Crystal, System, Functional, Remark, Result
"HNMe2 adsorbed on bare Si(100), with buckled dimers (p(2×2))", "molecular adsorption, coverage 0.85 nm⁻²", CCSD(T)-corrected RPA+rSE//r²SCAN+rVV10, this method missed its lab check, adsorption energy (negative if bound) -2.06 eV
AlF2I(ads) on CoAl(110) with Al/Co termination, -, optB88-vdW//rev-vdW-DF2, "the same calculation in rev-vdW-DF2 missed its lab check; a pose with a barely broken bond is lower; some starts fell apart, so it may be short-lived", adsorption energy E_ads (negative = bound) -1.99 eV; formation energy w.r.t. Al(s) + HF(g) + HI(g) + H2(g) -5.67 eV
In(acac)3 on α-Al2O3(0001) bearing 15.3 nm⁻² bridging OH, "molecular adsorption, coverage 0.73 nm⁻²", HSE06-D3//r²SCAN+rVV10, not checked against measurements, adsorption energy (negative if bound) -2.00 eV
CH3NC(CH3)NCH2(ads) on RhAl(110) with Al/Rh termination, -, RPBE//rev-vdW-DF2, the same calculation in rev-vdW-DF2 missed its lab check, "adsorption energy E_ads (negative = bound) -1.14 eV; E_form (ref. CH4(g), NH3(g), H2(g)) 5.64 eV"
"Al(Me-amd)(C2H5)2 on IrAl(110), mixed Al/Ir termination", "Me-amd: N,N'-dimethylacetamidinate", rev-vdW-DF2, this method missed its lab check, adsorption energy E_ads (negative = bound) -2.14 eV; formation energy w.r.t. Al(s) + CH4(g) + NH3(g) + H2(g) 4.00 eV
"ZrCl4 on the rutile SnO2 (110) surface, bare", "molecular adsorption, coverage 0.78 nm⁻²", HSE06-D3//r²SCAN+rVV10, "not checked against measurements; partly dissociated, with a bond stretched by over 18%; depends on the slab's thickness; at best metastable, as a reacted form is lower in r2SCAN+rVV10", adsorption energy (negative if bound) -3.53 eV
HfCl4 on the fluorinated rutile GeO2(110) surface carrying 5.6 terminal and 5.6 bridging F atoms per nm², "molecular adsorption, coverage 0.93 nm⁻²", rev-vdW-DF2//r²SCAN+rVV10, not checked against measurements; depends on the slab's thickness, adsorption energy (negative if bound) -0.38 eV
CH2CHCCH adsorbate on Ir(211), -, rev-vdW-DF2, this method missed its lab check, adsorption energy E_ads (negative = bound) -4.26 eV; formation energy ΔEf with respect to gaseous CH4 and H2 2.65 eV
Ta(NMe2)5 adsorbed on amorphous InGaZnO4 with 6.9 OH per nm², "molecular adsorption, coverage 0.86 nm⁻²", rev-vdW-DF2//r²SCAN+rVV10, "not checked against measurements; one small patch, and a learned potential made the glass; the surface is metastable, as it has a lower form; at best metastable, as a reacted form is lower in r2SCAN+rVV10", adsorption energy (negative if bound) -1.51 eV
"MeNH2 adsorbed on hydroxylated monoclinic ZrO2(-111), with 4.5 bridging OH per nm²", "molecular adsorption, coverage 0.75 nm⁻²", ωB97M-V//r²SCAN+rVV10, not checked against measurements; a bond of the surface opens, adsorption energy (negative if bound) -1.34 eV
"NF3 adsorbed on 4H-SiC(0001), with one H on each top Si atom", "coverage 1.02 per nm², intact", r²SCAN+rVV10, not checked against measurements, adsorption energy (negative if bound) -0.13 eV
Al(CH3CH(CH2)CH3)3 adsorbed on Al-terminated RuAl(100), -, r²SCAN+rVV10//rev-vdW-DF2, the same calculation in rev-vdW-DF2 missed its lab check, adsorption energy E_ads (negative = bound) -1.67 eV; formation energy referenced to solid Al and gas-phase CH4 and H2 7.10 eV
SiF2(CH3)2 adsorbate on W(110), -, rev-vdW-DF2, this method missed its lab check, "adsorption energy E_ads (negative = bound) -0.44 eV; formation energy with CH4(g), SiH4(g), HF(g) and H2(g) as reference species -2.76 eV"
SiH2I2 adsorbed on a free-standing hexagonal BN monolayer, "molecular adsorption, coverage 0.74 nm⁻²", RPBE-D3//r²SCAN+rVV10, not checked against measurements, adsorption energy (negative if bound) -0.39 eV
(3-aminopropyl)triethoxysilane adsorbed on amorphous Si3N4 with 4.3 NH2 and 4.3 NH per nm², "molecular adsorption, coverage 0.43 nm⁻²", ωB97M-V//r²SCAN+rVV10, "not checked against measurements; one small patch, and a learned potential made the glass; the surface is metastable, as it has a lower form; a bond of the surface opens", adsorption energy (negative if bound) -1.22 eV
SnI4 on α-cristobalite SiO2(101) with 4.9 single silanols per nm², "molecular adsorption, coverage 0.61 nm⁻²", RPBE-D3//r²SCAN+rVV10, the same calculation in r2SCAN+rVV10 missed its lab check, adsorption energy (negative if bound) -0.63 eV